{"compound": "bare Cu(111) surface", "system": "surface Cu atom (bonded to H and 9 Cu, and to Al of the adsorbate; 0.1 Å above the adsorbate-free surface's top heavy atom; one of 2 alike) beside intact adsorbed AlH3(NMe3), at a coverage of 1.14/nm²", "method": "r2SCAN ΔSCF on r2SCAN+rVV10 geometries", "remark": "its lab check passed, but had no case like this; at best metastable, as a reacted form is lower", "Cu 2p3/2 core-level binding energy (CLBE, Fermi-level reference, aligned to one measured peak) [eV]": 933.25, "Cu 2p3/2 core-level shift with respect to the substrate line [eV]": 0.45, "Cu 2p3/2 BE shift from the substrate line (initial-state part only) [eV]": 0.63, "final-state (screening) contribution to the Cu 2p3/2 binding energy shift from the substrate line [eV]": -0.18}